Crystal	Symmetry	Case	Functional	Remark	Result
OH-terminated amorphous Al2O3 (7.2 OH nm⁻²)	-	reaction [C4H10O3P]* + Mo(PhEt)2 → [C4H10O3P]Mo(PhEt)* + PhEt (Mo(PhEt)2 = bis(ethylbenzene)molybdenum) at a full inhibitor layer of butylphosphonic acid (bound by BuPO3H2 + OH* → PC4H10O3* + H2O; 5.4 per nm²), less one molecule per cell,, 1.11 nm² cell, gas at 10 Pa	transition-state theory on rev-vdW-DF2//r2SCAN+rVV10	not checked against measurements; crowded by its periodic images; from a constrained structure, not a true saddle; one patch of a glass that a learned potential made; the products lie above the transition state; the reference layer relaxed to a lower form; the slab has a lower form; with estimated vibrations	Arrhenius activation energy of the surface reaction starting from the adsorbed state at 250 °C 2.64 eV; log10(k/s⁻¹) from the adsorbed state at 250 °C -13.2
amorphous InGaZnO4 (a-InGaZnO4)	-	In atom (with a share of the trapped electrons; neighbours O at 2.10, 2.18 and 2.20 Å; nearest metal Zn at 2.66 Å; 2.08 Å from the defect) at an O vacancy (charge 0; the missing O was bonded to 2 Ga and 1 Zn; nearest metals In at 2.1 Å, Zn at 2.1 Å, Ga at 2.2 Å, Ga at 2.9 Å and In at 3.2 Å)	LAK ΔSCF on r2SCAN geometries	not checked against measurements; a learned potential made the glass	In 3d binding energy relative to the average for indium in the defect-free film -0.73 eV
isolated system of two neutral arsenic atoms	-	lowest electronic state found, head-on collision, by centre-of-mass energy	scalar-relativistic r2SCAN	not checked against measurements	classical turning point at 1000 eV 0.595 angstrom; classical turning point at 3000 eV 0.4143 angstrom
the reaction Rh(C2H5)Cl2* + H* → RhCl2* + C2H6* on Al/Rh-terminated RhAl(110)	-	-	optB88-vdW//rev-vdW-DF2	this method puts whole depositions too far uphill	reaction energy at infinite separation of the adsorbed species -0.47 eV
Si3H8 adsorbate on the clean (111) surface of copper	-	coverage 1.14 per nm², intact	rev-vdW-DF2	partly dissociated, with a bond stretched by over 18%	closest bonding distance of adsorbate Si to surface Cu 2.30 angstrom
TiN(001)/a-HfO2/TiN(001) stack with 5.2 extra O atoms per nm²	-	O atom (bonded to 1 Al at 1.77 Å and 2 Hf at 2.12 to 2.16 Å; bonded to the added Al; 2.1 Å into the amorphous HfO2 from the electrode's outer plane) at Al on Ti's site (0.9 Å outside the electrode's outer plane) in a stack	r2SCAN ΔSCF	atoms' shifts narrowly missed their lab check; one small model of the interface; the stack has a lower, rebuilt form; includes a wider rearrangement of the stack; atoms move off their sites; the shift's zero is unsure by a few tenths of an eV	O 1s binding energy shift with respect to the average in defect-free amorphous HfO2 at 3–5.5 Å from the metal 0.03 eV
short-circuited SrRuO3/PbTiO3/SrRuO3 (001) capacitor with a tetragonal P4mm film and RuO2-terminated electrodes	-	17 cation planes thick, ending in PbO, at -3% biaxial strain, cubic perovskite SrRuO3 strained to fit the film, abrupt single-domain model	r2SCAN+rVV10	the same calculation in HSE06 missed its lab check; sensitive to spin; carriers spilled into the film in r2SCAN+rVV10, so barriers and fields reflect a pinned band edge, not the interface	electron barrier Φe at the interface with negative bound polarization charge 1.75 eV; electron injection barrier at the electrode to which the polarization points -0.27 eV; hole SBH at the interface on the tail side of the polarization vector 0.31 eV; hole barrier height for polarization directed toward the interface 2.33 eV
bare TiN(100)	-	Si atom (bonded to 2 H, and to Ti of the surface) of intact adsorbed SiH2I2, coverage 0.86 per nm²	PBEsol ΔSCF on r2SCAN+rVV10 geometries	its lab check passed, but had no case like this; partly dissociated, with a bond stretched by over 18%	binding energy of the Si 2p3/2 photoemission line (zero at the Fermi level, calibrated using one measured line) 99.77 eV
amorphous gallium-zinc oxide (5:1 Ga:Zn)	-	H atom (neighbours Ga at 1.57 Å (which has 3 O), Ga at 2.08 Å (4 O); nearest O at 2.53 and 2.67 Å) at an O vacancy holding one H (charge 0; as H on metal; the missing O was bonded to 3 Ga; nearest metals Ga at 1.7 Å, Ga at 2.2 Å, Ga at 2.4 Å, Ga at 3.1 Å and Zn at 3.5 Å)	LAK on r2SCAN geometries	a learned potential made the glass; this form is never the stable one in HSE06	Ns↑ − Ns↓ in the atom's PAW sphere 0.031 electrons
copper dialuminide	I4/mcm, No. 140	vacancy-mediated gallium diffusion, on Al's site, paired with a vacancy of Al, rich limits set by the pure elements or spontaneous vacancies, ignoring other compounds	PBEsol on r2SCAN geometries	the same calculation in r2SCAN missed its lab check; an upper bound; diffusion in real samples may be far faster	diffusion activation energy at the equilibrium vacancy concentration under Cu-rich conditions 1.80 eV; diffusion activation energy at the equilibrium vacancy concentration under Al-rich conditions 2.06 eV
PbHgSr	P63mc, No. 186	r2SCAN structure	r2SCAN + Boltzmann transport with a constant relaxation time	this method missed its lab check on Hall coefficients for a constant mean free path	normal Hall coefficient at 295 K (low field along a, negative for n-type conduction) -38.2 ×10⁻¹⁰ m³/C; RH (ordinary, B → 0, B ∥ c, T = 295 K, negative if electron-like) -88.5 ×10⁻¹⁰ m³/C; direction-averaged initial slope dρ_H/dB of the ordinary Hall resistivity at 295 K (negative if electron-like) -55.0 ×10⁻¹⁰ m³/C
iridium oxide	P42/mnm, No. 136	rutile-type structure, in tension along [100], other stresses relaxed	r2SCAN meta-GGA	run without spin, though a magnetic state lies lower at the highest stress	interatomic distance of the most elongated Ir-O neighbor pair at 27.5% strain in tension 2.126 angstrom; interatomic distance of the most elongated Ir-O neighbor pair at 30% strain in tension 2.162 angstrom; interatomic distance of the most elongated Ir-O neighbor pair at 32.5% strain in tension 2.207 angstrom; interatomic distance of the most elongated Ir-O neighbor pair at 35% strain in tension 2.250 angstrom; interatomic distance of the most elongated Ir-O neighbor pair at 37.5% strain in tension 2.306 angstrom
thermal ALD recipe for CoSi on CoSi(100) (Co/Si termination, pulse 1: CpCo(CO)2, pulse 2: SiH2Cl2)	-	doses: 10 Pa for 2 s then 100 Pa for 10 s, with 5 s purges	a mean-field microkinetic model on optB88-vdW//rev-vdW-DF2 (worse than guessing on published processes)	this model missed its lab check; growth from the precursor alone may be false; the model has no sink for the precursor's carbon, so any that stays limits growth; some by-products' volatility is assumed; self-limited growth, off the film's composition, with solid C favoured	net Co growth per cycle at 400 °C 3.9 atoms/nm²; net Si growth per cycle at 400 °C 7.8 atoms/nm²
pseudomorphic Mo/Mg(0001)	-	2 monolayers	r2SCAN+rVV10	-	work function Φ 3.72 eV; shortest distance between the first layer and substrate Mg atoms 3.05 angstrom; surface-layer spin moment per atom, magnitude, from Hirshfeld analysis 0.00 Bohr magnetons; surface-layer d-band centre with respect to the Fermi level -0.08 eV
a free-standing (100) film of 6 cation layers cut from rutile (P42/mnm) TiO2	-	at +2% biaxial strain, bare	one-shot HSE06 on r2SCAN+rVV10 orbitals and geometries	this method missed its lab check; the k-mesh can miss a band edge	ionization energy from the bulk VBM averaged over both surfaces 8.30 eV
otherwise hydrogen-covered 4H-SiC(0001)	-	reaction SiHCl(g) → SiHCl* (addition to dangling bonds; the Si atom bridges the two sites) at two neighbouring top atoms (bare Si and bare Si), 0.98 nm² cell	r2SCAN+rVV10	not checked against measurements; its electronic state is in doubt	reaction energy relative to the separated reactants -3.82 eV
Al(N(CH3)2)3I surface species on the Al-terminated (110) facet of γ-phase TiAl	-	-	optB88-vdW//rev-vdW-DF2	the same calculation in rev-vdW-DF2 missed its lab check	ΔE_form, energy zero set by solid Al and CH4, NH3, HI and H2 gases 0.43 eV
CH2C(CH)CH2* dissociation to CH2C(C)CH2* + H* at the (10-15) surface of ruthenium	-	-	harmonic transition-state theory on optB88-vdW//rev-vdW-DF2	the same calculation in rev-vdW-DF2 missed its lab check on barriers	base-10 logarithm of the per-site reverse rate constant in s⁻¹ at 300 °C and unit coverages 5.6
an O vacancy in amorphous Ga-Zn oxide (Ga:Zn = 2:1)	-	168-atom sample no. 2	r2SCAN meta-GGA	a learned potential made the glass; not checked against measurements; the RPA puts such levels lower in energy	thermodynamic (+2/0) level measured downwards from the conduction band minimum, with the site optimized separately for each charge state 0.04 eV
non-crystalline HfOF2	-	reaction Hf* + 4 F* + 4 SiCl4(g) → Hf vacancy + HfCl4(g) + 4 SiFCl3(g) at a top Hf atom (originally bonded to 6 F), 1.39 nm² cell	ωB97M-V//r2SCAN+rVV10	r2SCAN+rVV10 missed its lab check on which materials etch; one site of one small amorphous model	overall energy of reaction per atom etched 1.73 eV
cubic diamond (carbon)	-	bromine interstitial, in the lowest form on its migration path	GGA-PBEsol	depends on the cell's size; the same calculation in r2SCAN missed its lab check	Ω_rel for q = -1 with EF at the valence-band maximum 25.1 Å3; relaxation volume of the defect with charge -1, electron chemical potential at the CBM 24.3 Å3
reaction MoOCl4* + SiCl3* → MoOCl3* + SiCl4* on Si-terminated hexagonal MoSi2(10-11)	-	-	rev-vdW-DF2	this method puts whole depositions too far uphill	reaction energy at infinite separation of the adsorbed species -0.03 eV
freestanding (010)-oriented monoclinic ZrO2 (P21/c) thin film with a thickness of 6 cation layers	-	with 1 H2O taken up on each face per 27 Å² cell	r2SCAN+rVV10	not checked against measurements	ΔE vs. bulk m-phase (P21/c) and free H2O at 0 K 210.8 meV per cation
AlN, layered hexagonal, buckling suppressed by constraint, Gd dopant on 8.33% of cation sites	-	clamped to the wurtzite phase's (0001) plane at +1% biaxial strain, one quasi-random Al44Gd4N48 cell	r2SCAN+rVV10	not checked against measurements	unit-cell dimension a 3.200 angstrom; unit-cell dimension along the c axis 4.498 angstrom
an isolated pair of neutral Mg and Pb atoms	-	lowest electronic state found, head-on collision, by centre-of-mass energy	scalar-relativistic Hartree-Fock	not checked against measurements; lacks spin-orbit coupling, which matters here	classical turning point at 1 eV 2.226 angstrom; classical turning point at 3 eV 2.009 angstrom; classical turning point at 10 eV 1.690 angstrom; classical turning point at 30 eV 1.373 angstrom; classical turning point at 100 eV 1.065 angstrom
initially bare bixbyite In2O3(111), after replacing 10.1 O per nm² by S	-	1.78 nm² cell	HSE06//r2SCAN+rVV10	a rebuilt layer, which a real surface needn't reach	E_vac(modified) − E_vac(unmodified), each relative to the potential deep in the slab 1.25 eV
aqueous-phase hydrolysis of the Si–O linkage in Si(CH3)3-OSiH3, a cluster mimicking a low-dielectric-constant organosilicate, with the assistance of H3PO4	-	3 further explicit waters, etchant at 1 mol/L, direct path with no adduct	PBE0-D3(BJ)/SMD//B3LYP-D4	this method missed its lab check	activation free energy at 25 °C (largest rise from the reactants or any earlier minimum) 102.2 kJ/mol; base-10 logarithm of the per-bond Eyring rate in s⁻¹ at 25 °C and an etchant concentration of 1 mol L⁻¹ -5.1
zinc-blende BP	F-43m	S on P's site, charge +1, no free-carrier scattering, 1e20 defects/cm³	r2SCAN + T-matrix and Boltzmann transport	this method missed its lab check on dopants that give free carriers	κ_lat at 300 K with the defects modeled as pure mass disorder 472 W/(m K); phonon thermal conductivity at 300 K with defect-induced force-constant changes but no mass difference 452 W/(m K)
gas-phase dissociative electron attachment e⁻ + BMe2Et → BMe2⁻ + C2H5	-	-	CCSD(T)//ωB97X-D3(BJ)	not checked against measurements	thermodynamic threshold energy at 0 K 4.10 eV
double-layer WSSe with AbA BcB stacking order and Se-terminated outer surfaces (planes Se, W, S, S, W, Se)	-	sites lettered from the bottom, anions in capitals	rev-vdW-DF2	not checked against measurements; sensitive to the choice of valence shells	vertical separation between the closest atomic planes of neighboring layers 3.009 angstrom
hafnium oxide	-	Hf primary knock-on atom (PKA), monoclinic baddeleyite structure, axes a < b < c, β = 99°, bonded to 7 O, 192-atom cell at 0 K, kicked along [1 0.27 -0.19], 39° from pointing at a bonded neighbour, on a line that passes 0.9 Å from the O atom 4.3 Å ahead, one trajectory after a recoil of 11.9 eV	RPBE on r2SCAN geometries	not checked against measurements; may be off, as a trajectory didn't conserve energy well	highest potential energy of any trajectory frame, referenced to the ideal crystal 9.26 eV
amorphous mixed oxide of indium, gallium and zinc in the atomic proportions 1:3:2	-	In atom (with a share of the trapped electrons; neighbours O at 2.10, 2.13, 2.21 and 2.39 Å; nearest metal In at 2.90 Å; 1.77 Å from the defect) at an O vacancy holding one H (charge -1; as H on metal; the missing O was bonded to 2 In and 1 Ga; nearest metals In at 1.4 Å, In at 1.8 Å, Ga at 2.3 Å, Zn at 3.4 Å and Zn at 3.4 Å)	LAK on r2SCAN geometries	such values missed their lab check, which had only other elements; a learned potential made the glass; metals trap two of the electrons, and in HSE06 such forms are almost never as stable as charge +1	¹¹⁵In quadrupolar coupling constant C_Q -221 MHz; η (EFG) 0.81